Computed values

formula & space group & functional & result \\
\hline
cubic LiMgPt$_{2}$ & Fm-3m & r²SCAN & phonon-limited resistivity at 300 K along the best direction in r2SCAN 3.38 μΩ cm; ratio of the highest to the lowest resistivity by direction in r2SCAN 1; phonon-limited resistivity at 77 K by Ziman's formula in r2SCAN 0.68 μΩ cm; rise of the phonon-limited resistivity with temperature at 300 K in r2SCAN 0.356 % per K; Drude lifetime of the electrons at 300 K in r2SCAN 26.8 fs; plasma energy in r2SCAN 7.36 eV \\
cubic MgRhSb & F-43m & r²SCAN & phonon-limited resistivity at 300 K along the best direction in r2SCAN 13.27 μΩ cm; ratio of the highest to the lowest resistivity by direction in r2SCAN 1; phonon-limited resistivity at 77 K by Ziman's formula in r2SCAN 2.44 μΩ cm; rise of the phonon-limited resistivity with temperature at 300 K in r2SCAN 0.352 % per K; Drude lifetime of the electrons at 300 K in r2SCAN 8.3 fs; plasma energy in r2SCAN 6.67 eV \\
rhombohedral C$_{3}$Ta$_{4}$ & R3m & r²SCAN & phonon-limited resistivity at 300 K along the best direction in r2SCAN 55.25 μΩ cm \\
LaIr2 & Fd-3m & r²SCAN & phonon-limited resistivity at 300 K along the best direction in r2SCAN 53.75 μΩ cm; ratio of the highest to the lowest resistivity by direction in r2SCAN 1; phonon-limited resistivity at 77 K by Ziman's formula in r2SCAN 11.18 μΩ cm; rise of the phonon-limited resistivity with temperature at 300 K in r2SCAN 0.344 % per K; Drude lifetime of the electrons at 300 K in r2SCAN 14.3 fs; plasma energy in r2SCAN 2.52 eV \\